Simulation summary

Task: estimate the DFT-PBE result for B31 NiSi (001) (film thickness 14.0 Å).
Answer: surface energy σ 1.8 J/m2

Task: estimate the DFT-r2SCAN result for a slab cut parallel to the (0001) plane of Co (thickness ~14 Å, Fe replacing the outermost Co atoms).
Answer: net magnetization 2.1 μB per atom

Task: estimate the DFT-PBE result for a slab cut parallel to the (110) plane of InP (thickness ~8 Å, Ga replacing the outermost In atoms).
Answer: D(E) averaged from about 0.2 eV below to about 0.2 eV above EF 0.373 states/eV per atom

Task: estimate the DFT-PBE result for Nb substituting for Ti (site 2 of 2) in HfTi3O8 (space group P-4m2) (16.7% Nb) (remark: doubtful).
Answer: total magnetic moment per cell 0.249 Bohr magnetons and largest atomic spin magnetic moment 0.061 Bohr magnetons

Q: What does DFT-PBE give for the (110) surface of zinc-blende AlAs (space group F-43m) (6.0 Å film)?
A: The surface energy σ is 0.8 J/m2.

Q: What does DFT-PBEsol give for ordered Hf0.25Zr0.75N (space group Pm-3m, No. 221)?
A: The D(E) averaged from about 0.4 eV below to about 0.4 eV above EF is 0.322 states/eV per atom, the G_VRH is 161.8 GPa, the Young's modulus (Voigt–Reuss–Hill average) is 406.1 GPa, the highest zone-center phonon frequency of the computed cell is 510.5 1/cm, the energy relative to the composition-weighted average of HfN and ZrN in their Fm-3m forms is 2.172 meV per atom and the isotropic Poisson ratio (VRH) is 0.255.

Task: estimate the MACE-MPA-0 (machine-learned potential) result for ordered Ba0.5Ca0.5RuO3 (space group Fm-3m, No. 225).
Answer: Debye temperature from elastic constants 432.5 K

Task: estimate the DFT-PBEsol result for PdPtTe4 (space group P-3m1, No. 164).
Answer: D(E) averaged from about 0.4 eV below to about 0.4 eV above EF 0.440 states/eV per atom

Task: estimate the PET-OMAD-S (machine-learned potential) result for ZrLu2Ba (11-20) (space group P-6m2, No. 187) (film thickness 5.2 Å).
Answer: surface energy σ 0.8 J/m2

Task: estimate the DFT-PBE result for a freestanding sheet of ordered Sn0.25Ge0.75SSe.
Answer: average nearest-neighbor distance ⟨dNN⟩ 2.519 angstrom, separation of the outermost nuclei along the surface normal 2.964 angstrom, a 7.211 angstrom, avg. distance from Sn to its 6 NNs 2.628 angstrom and avg. distance from Ge to its 6 NNs 2.528 angstrom

Task: estimate the revPBE result for Heusler CuAuZn2 (space group Fm-3m).
Answer: D(E) averaged from about 0.4 eV below to about 0.4 eV above EF 0.238 states/eV per atom

Task: estimate the DFT-r2SCAN result for Pd2LaSb2 (100) (space group P4/nmm, No. 129) (film thickness 9.4 Å) (remark: doubtful: the average over energy may be far from the value at the Fermi level itself, and can even change the other way).
Answer: D(E) averaged from about 0.2 eV below to about 0.2 eV above EF 0.486 states/eV per atom